1. Si dangling bond with C, C, N back bonds plus an extra O, near the interface of nitrided SiO2 and 4H-SiC(11-20), site 0.7 Å into 4H-SiC from slab interface 2: r²SCAN (remark: one site in one model; the site was built around H, so may be tight; a lower structure may be missing; not checked against measurements) ΔE_pass (molecular O2 reference, E_F at 4H-SiC midgap, negative if exothermic) -3.15 eV, passivation reaction energy (negative if exothermic) from H2O, releasing H2 (Fermi level at mid-gap of 4H-SiC) -0.67 eV
2. pre-reactive complex in the gas-phase reaction of WF6 with Si(NH2)(OSiH3)3 to give W(NH2)F5 and SiF(OSiH3)3, singlet; second reactant: a molecular model of an amino group on oxide; surface modeled: silicon oxynitride: PBE0-D3(BJ)//ωB97X-D3(BJ) (remark: not checked against measurements) enthalpy change from the free reactants at 298 K -31.6 kJ/mol
3. interstitial O near the interface of amorphous SiO2 on amorphous InGaZnO4 (model 2), 6.3 Å into the amorphous InGaZnO4 from interface 2, bonded to 1 Ga + 1 In + 1 Zn at charge +2, bonded to 1 Ga + 1 In + 1 Zn at charge -2: HSE (remark: one site in one model; the defect moves or rebonds away from this site) total spin magnetization in charge state 0 0.00 μ_B, O–Zn bond length, the shortest bond of the O atom, in charge state 0 1.994 Å, IAO atomic charge of O for the defect in charge state 0 -1.06 e
4. clean Pt(111) single-crystal surface, ordered monolayer of the carboxylic acid C13H10O2 (R-COOH → RCOO* + ½ H2, R = biphenyl-4-yl): rev-vdW-DF2 (remark: not checked against measurements; a small difference, which magnifies errors) energy change per molecule added on taking the packing density from 3.75 to 4.28 per nm² (negative if energy is released) -1.6 eV, energy change per molecule added on taking the packing density from 4.28 to 5.00 per nm² (negative if energy is released) -0.9 eV
5. HZO (Pc, monoclinic), defect pair of a substitutional N impurity at the O site and a substitutional Sr impurity at the Hf site, polar orthorhombic phase, Hf and Zr in alternate (001) planes, charge +2, at a 3-fold site of O, C1 symmetry, local vibrational mode: the 2nd highest of 2, an asymmetric O-N-O stretch: r²SCAN (remark: its lab check passed, but had no case like this) harmonic frequency ω 995 1/cm, harmonic vibrational frequency with the defect's ¹⁴N replaced by ¹⁵N 975 1/cm
6. amorphous InGaZnO_x (In/Ga/Zn molar ratio 2/1/2), In atom (bonded to 5 O; 3.92 Å from the defect) at an O vacancy holding one H (charge +1; as H on metal; the missing O was bonded to 2 In and 1 Zn; nearest metals In at 2.1 Å, Zn at 2.5 Å, Zn at 2.6 Å, In at 2.7 Å and Zn at 3.2 Å): LAK on r2SCAN geometries (remark: such values missed their lab check, which had only other elements; a learned potential made the glass) ¹¹⁵In nuclear quadrupole coupling constant (C_Q) 265 MHz
7. amorphous In-Ga-Zn oxide (In:Ga:Zn = 5:1:6), Zn atom (bonded to 4 O; 2.43 Å from the defect) at interstitial H (charge +1; as a hydroxyl; nearest metals Zn at 2.4 Å, Zn at 2.4 Å, In at 2.6 Å, Ga at 2.7 Å and In at 2.9 Å): LAK on r2SCAN geometries (remark: such values missed their lab check; a learned potential made the glass; the sign means little, as η is near 1) ⁶⁷Zn quadrupole coupling C_Q (eQV_zz/h) 13.6 MHz
8. amorphous InGaZnO_x (In/Ga/Zn molar ratio 1/1/4), O atom (bonded to 2 In and 2 Zn; 3.49 Å from the defect) at an O vacancy with one H 3.4 Å away (charge -1; as H on metal; the missing O was bonded to 1 Ga and 2 Zn; the metals nearest to the vacant site are Zn at 1.6 Å, Zn at 1.7 Å, Zn at 2.1 Å, Zn at 2.2 Å and Zn at 3.3 Å): r²SCAN (remark: not checked against measurements; a learned potential made the glass; it may ionize in a larger cell; metals trap two of the electrons, and in HSE06 such forms are almost never as stable as charge +1; includes a lasting rearrangement of the glass; without the cell's charged background, about 0.2 eV higher per unit of positive charge; with the core hole its sign may differ) O 1s XPS binding energy shift (initial-state approximation) referenced to the mean of all O sites in the defect-free film -0.42 eV, initial-state O 1s core-level binding energy shift relative to the same atom in the defect-free structure -0.04 eV
9. gaseous Rh(NH3), name: amminerhodium: binary-encounter-Bethe (BEB) theory on G0W0 levels//ωB97X-D3(BJ) (remark: not checked against measurements) maximum of the total ionization cross section σ_ion(E) for electron collisions 14.1 Å², electron energy E_max at peak ionization cross section 64 eV
10. the aqueous cleavage of the Si-Si bond of SiH2(SiH3)-SiH3 (a cluster model of silicon) by water, 1 further explicit water, in pure water, direct path with no adduct: LC-ωPBE-D3(BJ)/SMD//B3LYP-D4 (remark: this method missed its lab check; the change with temperature is unreliable) log10 of the Eyring rate constant per bond (s⁻¹) in pure water at 80 °C -13.8, log10 of the Eyring rate constant per bond (s⁻¹) in pure water at 160 °C -10.0
11. reaction NiCp(NO)* → Ni(Cp)* + NO* on Al/Ni-terminated NiAl(110) precovered with 6.4 CH3 per nm², in-plane cell area 0.94 nm²: optB88-vdW//rev-vdW-DF2 (remark: the same calculation in rev-vdW-DF2 missed its lab check on clean surfaces' barriers; the saddle has no imaginary mode on a rigid slab) E_TS − E_IS, with the adsorbed reactant as initial state 0.79 eV, apparent activation barrier, referenced to the gas-phase reactant -1.11 eV, ΔE_a,app (covered − clean), with gas-phase reference states 0.51 eV
12. Zn-doped 3C-SiC (F-43m, 7.6×10²⁰ cm⁻³, 1.56% of C sites substituted), periodic dopants in the neutral charge state, lattice vectors of the r2SCAN-relaxed undoped host, spin-orbit effects omitted: LAK on r2SCAN geometries (remark: not checked against measurements) computed ΔE_g on doping (host-like band edges) 0.126 eV
13. titanium adatom on copper (110): r2SCAN+rVV10 (remark: this method missed its lab check on barriers; the adatom is metastable, as it's lower once it enters or rearranges the surface; a lower route may have been missed) activation barrier for atomic exchange between the adatom and the surface layer 0.294 eV
14. SiO2 on Si0.75Ge0.25(110) strained to Si, O atom (bonded to 1 B at 1.36 Å and 1 Si at 1.63 Å with an angle of 141°; bonded to the added B; 1.7 Å into the amorphous SiO2 from the interface) at a Si dangling bond (backed by two O and one Si) with B in place of the Si (charge 0; 1.1 Å into the amorphous SiO2 from the interface) in a stack: PBEsol ΔSCF on HSE06 geometries (remark: atoms' shifts narrowly missed their lab check; one small model of the interface) O 1s BE shift vs. the same atom without the defect 0.36 eV, initial-state term of ΔE_B(O 1s) relative to the same atom in the defect-free model 0.41 eV, final-state (screening) contribution to the O 1s binding energy shift relative to the same atom in the defect-free structure -0.05 eV
15. Si–N bond cleavage in the silicon nitride cluster model Si(NH2)F2-N(SiH3)2 by two HF molecules in aqueous solution, with 3 extra water molecules treated explicitly, 1 mol L⁻¹ preassembled etchant, via an associative pathway: PBE0-D3(BJ)/SMD//B3LYP-D4 (remark: this method missed its lab check; no saddle was found, so a constrained structure stands in for it) ΔG_TS1 relative to the sum of the isolated reactants (Si–F bond making, T = 25 °C) 38.3 kJ/mol
16. atomic oxygen adsorbed on ruthenium (10-15) with oxygen preadsorbed at 8.9 atoms/nm², in-plane cell area 1.35 nm²: rev-vdW-DF2 (remark: this method missed its lab check on clean surfaces; the layer rearranges into a higher form than its reference, and a lower one may exist; the search may have missed a lower arrangement of the layer) formation energy relative to H2O(g) and H2(g) 0.51 eV
17. MgCp2 adsorbed on aminated monoclinic HfO2(001), with 3.8 bridging NH2 and 3.8 bridging OH per nm², adsorbed without dissociation, 0.95/nm²: r2SCAN+rVV10 (remark: partly dissociated, with a bond stretched by over 18%; the surface is metastable, as it has a lower form) shortest bond from adsorbate Mg to surface O 2.00 Å, largest adsorption-induced change in Mg-C bond length 1.060 Å, largest adsorption-induced change in C-C bond length 0.019 Å
18. SiGe (F-43m) at 6.25% Mg occupancy of the Si site (1.5×10²¹ Mg atoms per cm³), chemically ordered alloy, periodic neutral impurities, r2SCAN lattice of the undoped host, spin-orbit coupling neglected: LAK on r2SCAN geometries (remark: not checked against measurements) ε_v − ε_F for the undoped host with a jellium background at matched hole concentration 0.655 eV
19. (0001)-oriented wurtzite-phase ZnO, surface-hydroxylated to 5.6 bridging OH groups/nm², surface O atom (bonded to 2 Zn, and to Sn of the adsorbate; 0.2 Å above the adsorbate-free surface's top heavy atom) beside the adsorbed product of the step O-H* + Sn(iPr)(NMe2)3 → O-Sn(iPr)(NMe2)2* + HNMe2, surface concentration Γ = 0.92 nm⁻²: r2SCAN ΔSCF on r2SCAN+rVV10 geometries (remark: its lab check passed, but had no case like this; the slab has an unscreened polarization field; the product may have lower forms) final-state contribution to the O 1s core-level shift relative to the substrate peak -0.04 eV
20. transition state of the gas-phase protolysis MnCp2 + CH3C(O)OH → Mn(CH3C(O)O)Cp + CpH, sextet path: ωB97X-D3(BJ) modulus of the imaginary frequency ω‡ 1246 1/cm, net charge of the first reactant fragment from Hirshfeld population analysis 0.09 e, fragment spin population of reactant 1 4.90
21. β-Si3N4(0001) with 6.0 NH2 and 6.0 NH per nm², band of the antisymmetric C-H stretch of CH3 bonded to O (4 modes per cell) at the reacting site after the step N-H* + SiPh(OMe)3 → N-SiPh(OMe)2* + MeOH, 1.5 nm² cell: GGA-PBEsol (remark: not checked against measurements; the product may have lower forms) out-of-plane IR intensity per cell 10 km/mol
22. W(110) with 0.9 Br/nm² on the terrace, etch step *WBr4 + *Br → WBr5(g) (the W is an adatom, and takes Br from the terrace), surface area of 1.13 nm² per cell: RPBE//r2SCAN+rVV10 (remark: not checked against measurements; its electronic state is in doubt; the open-shell product is less sure) E_des (from the most stable adsorbed form found) 3.82 eV
23. 4H-SiC (P63mc) with Mn on 1.56% of the Si sites (7.6×10²⁰ cm⁻³), periodic array of neutral dopants, site beside 4 C (quasi-cubic), at the undoped r2SCAN lattice, site symmetry 3m, no spin-orbit coupling: TASK on r2SCAN geometries (remark: not checked against measurements; another form is close in energy, and other methods may prefer it) computed majority-spin in-gap impurity band centroid above the valence band edge 1.28 eV, computed offset from the valence band maximum to the bottom of the majority-spin in-gap dopant band 1.00 eV, computed in-gap impurity band (IB) upper edge for majority spin (VBM = 0) 1.55 eV, fractional occupancy f of the majority-spin impurity band within the gap 33 %, Mn-projected weight of the in-gap impurity band (majority spin) 45 %, contribution of the atoms neighboring Mn to the majority-spin in-gap impurity band 28 %
24. 4H-silicon carbide, defect pair of a substitutional F impurity at the C site and a substitutional vanadium impurity at the Si site, 4H polytype, charge +1, spin 3/2, on the hexagonal site of C and the quasi-cubic site of Si, about C1 symmetry, nucleus: Si with 4 C at 1.85 to 1.89 Å, 3.16 Å from the atom with the most spin: r2SCAN on HSE06 geometries (remark: this charge is never the stable one; a state with opposed spins is lower; the ground state is unsure) ∫(ρ↑ − ρ↓) dV over the atom's Voronoi cell 0.014 electrons